{"compound": "aluminium nitride (AlN)", "system": "complex formed by boron at the aluminum position and scandium at the aluminum position, charge +1, spin 1/2, about Cs symmetry, nucleus: Al with 4 N at 1.88 to 1.90 Å, 4.61 Å from the atom with the most spin, mean of 2 alike", "method": "PBEsol on HSE06 geometries", "quadrupole coupling eQVzz/h of ²⁷Al [MHz]": -1.58, "net spin on the atom (in its Voronoi cell) [electrons]": 0.005}
{"compound": "sapphire (aluminum(III) oxide)", "system": "complex formed by calcium at the aluminum position and lanthanum at the aluminum position, charge 0, spin 1/2, about C1 symmetry, nucleus: Al with 6 O at 1.80 to 1.99 Å, 1.96 Å from the atom with the most spin", "method": "PBEsol on HSE06 geometries", "quadrupole coupling eQVzz/h of ²⁷Al [MHz]": 4.00, "net spin on the atom (in its Voronoi cell) [electrons]": -0.005}